1. InB₃N₃P (Amm2, orthorhombic), at 2 GPa: GFN1-xTB (tight binding) density of states N(E) averaged over approximately EF ± 0.2 eV 0.330 states/eV per atom
2. Ni₃In (P6₃/mmc, hexagonal), spins alternating (0001) planes: OFR2 density of states N(E) averaged over approximately EF ± 0.2 eV 1.389 states/eV per atom, largest atomic spin magnetic moment 0.000 μB, relative energy E_rel (FM-initialized state taken as zero) 6.29 meV per Ni atom
3. Zr6In2N (P4/mmm), -0.5% uniaxial strain along [110]: r²SCAN density of states N(E) averaged over approximately EF ± 0.2 eV 0.930 states/eV per atom, strain energy 0.214 meV atom⁻¹, longitudinal stress in uniaxial tension (+) or compression (−) -0.590 GPa
4. Rh₃Pd₅ (I4̄m2, tetragonal): r²SCAN density of states N(E) averaged over approximately EF ± 0.2 eV 1.882 states/eV per atom
5. SiGa (I4̄m2, tetragonal): r²SCAN density of states N(E) averaged over approximately EF ± 0.2 eV 0.415 states/eV per atom, average band velocity magnitude at EF 11.70 10⁵ m/s
6. TaMn₄Mo₅ (P4/mmm, tetragonal): r²SCAN (remark: doubtful) density of states N(E) averaged over approximately EF ± 0.2 eV 0.965 states/eV per atom, electron spin polarization in an energy window around EF 40.62 %, GH 49.19 GPa, polycrystalline Young's modulus (Hill) 133.5 GPa, elastic stiffness constant C11 224.1 GPa, elastic stiffness constant C12 143.7 GPa
7. In₂Se (C2/m, monoclinic), +2.4% biaxial strain in the (100) plane, other dimensions held: r²SCAN density of states N(E) averaged over approximately EF ± 0.2 eV 0.105 states/eV per atom
8. CrV₃P₄ (Pm, monoclinic), -1% biaxial strain in the (001) plane: vdW-DF-cx (remark: doubtful: the average over energy may be far from the value at the Fermi level itself, and can even change the other way) density of states N(E) averaged over approximately EF ± 0.2 eV 0.537 states/eV per atom
9. FePt3 (P4/mmm): PBEsol (remark: not the ground state) density of states N(E) averaged over approximately EF ± 0.2 eV 1.102 states/eV per atom, average band velocity magnitude at EF 3.978 10⁵ m/s, electron spin polarization in an energy window around EF 8.90 %, largest atomic spin magnetic moment 2.876 μB, orbital moment m_orb of the most strongly magnetic element 0.074 μB [experimental value: FePt3 (Cu3Au type, Pm-3m): ordered moment 3.3 μB (for Fe, atomically ordered, neutron diffraction)]
10. TaTi2Se6 (C2/m), -3.6% biaxial strain in the (001) plane: r²SCAN+SOC density of states N(E) averaged over approximately EF ± 0.2 eV 0.407 states/eV per atom
11. HfNbSe₂Te₂ (C2/m, monoclinic), +1% biaxial strain in the (100) plane: vdW-DF-cx density of states N(E) averaged over approximately EF ± 0.2 eV 0.521 states/eV per atom
12. NiAuAg₃In (P6̄m2, hexagonal): TM density of states N(E) averaged over approximately EF ± 0.2 eV 0.403 states/eV per atom
13. Pt₃AgCd₂ (P4/mmm, tetragonal), on the lattice of Pt3AgZn2: MS2 density of states N(E) averaged over approximately EF ± 0.2 eV 0.294 states/eV per atom
14. YMnPdP₂ (I4̄m2, tetragonal), on the lattice of YMnNiP2: PBEsol+SOC density of states N(E) averaged over approximately EF ± 0.2 eV 0.521 states/eV per atom
15. CuIn₅ (P4/mmm, tetragonal), -1.5% biaxial strain in the (100) plane: r²SCAN density of states N(E) averaged over approximately EF ± 0.2 eV 0.435 states/eV per atom, strain energy 1.951 meV atom⁻¹, ⟨σ∥⟩ (tension positive) -0.684 GPa
16. IrCo2NiAl4 (R-3m): r²SCAN density of states N(E) averaged over approximately EF ± 0.2 eV 0.226 states/eV per atom, electron spin polarization in an energy window around EF 27.23 %, largest atomic spin magnetic moment 0.937 μB